{"compound": "Ge4I5Br3", "system": "nanosheet", "method": "DFT (PBE)", "remark": "doubtful: it includes the strain energy of another functional's geometry", "energy of mixing from GeI2 and GeBr2 as such sheets [meV/atom]": 3.567}